DFT results

silver phosphate (space group C2/c); r2SCAN; bulk modulus 84 GPa